We ran r2SCAN+rVV10 on Y4Cu3Bi8 (P-4m2) and found that its total magnetic moment per atom is 0.00 Bohr magnetons per atom.
When La6Pd13Zn4 (Im-3m) is calculated with DFT-r2SCAN, the total magnetic moment per atom is 0.00 Bohr magnetons per atom.